DFT (PBEsol) run on BaTeF6 (No. 12) (remark: doubtful) finished: mean electron mass = 1.30 m_e
r2SCAN meta-GGA run on Zn2Pb2CdSe5 (No. 160) finished: mean electron mass = 0.64 m_e
DFT-LDA run on Sn2HfSiO8 (C2/m) finished: mean electron mass = 0.32 m_e
r2SCAN+rVV10 run on Sn2Ge2STeSe2 (Pm) finished: mean electron mass = 0.25 m_e
DFT-LDA run on Mg2SeBr2 (No. 164) finished: mean electron mass = 0.40 m_e
HSE06 hybrid DFT run on Pb3ZnTe4 (No. 215) finished: mean electron mass = 0.23 m_e
DFT (PBEsol) run on InTlCs2I4 (No. 10) finished: mean electron mass = 0.42 m_e
DFT (PBEsol) run on GaLaF6 (No. 225) finished: mean electron mass = 0.81 m_e
MN15-L run on ordered Mg0.5Hg0.5SiAs2 (No. 82) finished: mean electron mass = 0.20 m_e
r2SCAN meta-GGA run on Ti2Fe3Si (No. 164) finished: mean electron mass = 0.67 m_e
r2SCAN+D4 run on AgRbCsCl7 (No. 119) finished: mean electron mass = 0.47 m_e
HSE06 hybrid DFT run on Pt3Hf3Ge2C (No. 119) (remark: doubtful: the gap is so narrow that the bands may be inverted) finished: mean electron mass = 0.09 m_e
DFT (PBEsol) run on AuLaSe2 (No. 58) finished: mean electron mass = 0.33 m_e
WC run on ordered AlP0.75As0.25 (No. 115) finished: mean electron mass = 0.30 m_e
r2SCAN+rVV10 run on CaB2TiO6 (No. 167) (remark: doubtful) finished: mean electron mass = 4.16 m_e
r2SCAN+rVV10 run on BiLaMg2O6 (No. 148) finished: mean electron mass = 0.59 m_e
DFT-LDA run on In2Al5P3As4 (R3m) finished: mean electron mass = 0.34 m_e
BLYP run on ordered Ga0.5Al0.5Sb (No. 26) finished: mean electron mass = 0.04 m_e
r2SCAN+D3(BJ)-ATM run on BiBa4Cl5 (No. 71) finished: mean electron mass = 0.44 m_e
WC run on Na2ScCl5 (P4/mmm) (remark: doubtful) finished: mean electron mass = 2.60 m_e
AM05 run on ordered ZnS0.25Se0.5Te0.25 (No. 160) finished: mean electron mass = 0.10 m_e
WC run on Zn3S2Te (No. 156) (remark: doubtful: the gap is so narrow that the bands may be inverted) finished: mean electron mass = 0.10 m_e
r2SCAN meta-GGA run on SnHgK2SSe3 (No. 8) finished: mean electron mass = 0.22 m_e
r2SCAN+rVV10 run on AlIn5As3P3 (No. 156) finished: mean electron mass = 0.06 m_e
r2SCAN+D3(BJ) run on KNa3Cu2As2 (Pm) finished: mean electron mass = 0.25 m_e
r2SCAN+D3(BJ) run on As3PSe6 (Pm) (remark: doubtful: the gap is so narrow that the bands may be inverted) finished: mean electron mass = 0.14 m_e
DFT (PBEsol) run on SrKP (No. 166) finished: mean electron mass = 0.22 m_e
r2SCAN+D3(BJ) run on ZrSn4S4Se6 (No. 156) finished: mean electron mass = 0.49 m_e
DFT-LDA run on Be4SeO3 (No. 215) finished: mean electron mass = 0.44 m_e
r2SCAN+rVV10 run on MnK2Cl5Br (No. 107) finished: mean electron mass = 0.67 m_e
SG4 run on BeZnS2 (Pmc21) (remark: doubtful) finished: mean electron mass = 0.38 m_e
mTASK run on GaPOS3 (No. 1) (remark: doubtful) finished: mean electron mass = 0.91 m_e